DFT-HSE06 predicts that a Pt dopant on an Ag site (next to 8 Ag and 4 Sn) in Ag₇In₂Ga₂Sn (Cmmm) (1 in 14) has a density of states within about 0.4 eV of the Fermi level of 0.266 states/eV per atom.
DFT-r2SCAN gives a Cl dopant on a Se site (site 1 of 2) in Y₈C₃NSe₄ (R-3m) (1 in 8) a density of states within about 0.4 eV of the Fermi level of 0.211 states/eV per atom.
DFT-PBEsol predicts that Zn substituting for Tl (site 1 of 2) in RbScTl2Cl6 (R3) (25% Zn) has a net spin moment of the cell of 1 μB and a largest spin moment on one atom of 0.305 μB.
DFT-r2SCAN predicts that the (11-20) surface of PdNi3GeSi (P3m1) (7.9 Å film) has a mean distance to the nearest neighbour of 2.327 Å, a distance between the film's outermost nuclei of 6.446 Å and a shortest distance between two atoms of 2.219 Å.
PET-OMat-S (machine-learned potential) predicts that a C dopant on a N site (site 2 of 3) in Ti₈N₄O (P-4m2) (1 in 8) has a substitution energy of 1.76 eV.
DFT-r2SCAN predicts that an As dopant on an Al site in chalcopyrite CuAlS₂ (1 in 8) has a lattice constant a of 5.318 Å, a lattice constant c of 10.57 Å, a mean distance from the doped site to its 4 nearest neighbours of 2.470 Å and a change in volume per atom of 1.795 %.
BEEF-vdW gives the (100) CaMgIn surface (P4/nmm) (17.8 Å film) (remark: doubtful) a density of states within about 0.2 eV of the Fermi level of 0.589 states/eV per atom.
MACE-MPA-0 (machine-learned potential) gives neutral antisite Co on the Ni sublattice in Co₄NiCu (P-6) (36-atom cell, from the pure elements) a defect formation energy of 0.03 eV.
HISS+SOC predicts that the (110) AuCu₂ surface (I4/mmm) (4.3 Å film) (remark: doubtful: it includes the strain energy of another functional's geometry) has a surface energy of 1.14 J/m2.
DFT-r2SCAN gives a neutral N interstitial in ordered Hf₁.₅Ti₀.₅CN (C2/m) (48-atom cell) a density of states within about 0.4 eV of the Fermi level of 0.275 states/eV per atom.
r2SCAN+rVV10 predicts that the (110) Sc₄AsSe₄ surface (I4/m) (6.0 Å film) (remark: doubtful: it includes the strain energy of another functional's geometry) has a surface energy of 1.14 J/m2.
Experimentally, undoped Cu2HgGeS4 (high-temperature orthorhombic, Pmn21) has a band gap of 1.6 eV. DFT-HSE06 gives a Si dopant on a Cu site in stannite Cu₂HgGeS₄ (25% Si) a computed widest gap near the Fermi level of 1.276 eV and a computed gap between filled and empty levels of 0.000 eV.
DFT-HSE06 predicts that ordered CsKTe₀.₅Se₀.₅ (Imma) has a computed band gap of 2.80 eV.
DFT-r2SCAN predicts that the (010) surface of Ba2AuCu (Amm2) (9.1 Å film) has a mean distance to the nearest neighbour of 2.955 Å, a distance between the film's outermost nuclei of 7.055 Å and a shortest distance between two atoms of 2.656 Å.
DFT-HSE06 predicts that the (110) AgHS surface (Ama2) (8.6 Å film) has an electron affinity of 3.32 eV.
DFT (LDA) predicts that the (010) Au₂GeBi₂ surface (P-1) (6.0 Å film) has a computed band gap of 0.00 eV.